Simulation summary

formula  space group  functional  width of hyperbolic range [eV]  mean interband ε2 from 800 to 2500 nm
rhombohedral Sc₈C₃OS₄  R3̄m, No. 166  DFT-r2SCAN  0.00  1.3
monoclinic Ca₃Ir₄Al₇  C2/m, No. 12  DFT-r2SCAN  0.00  43
tetragonal ScMoGe  P4/nmm, No. 129  DFT-r2SCAN  0.00  36
tetragonal TiNi₅Ga₂  I4/mmm, No. 139  DFT-r2SCAN  0.00  38
orthorhombic ordered In₀.₂₅Ga₀.₅Al₀.₂₅  Pmmm, No. 47  DFT-r2SCAN  0.00  94
tetragonal MgBi₂  P4/nmm, No. 129  r²SCAN+rVV10  1.49  56
Mg6AuGa2  Immm  DFT-r2SCAN  0.00  50
MgGa2Sn  P4/mmm  DFT-r2SCAN  0.00  65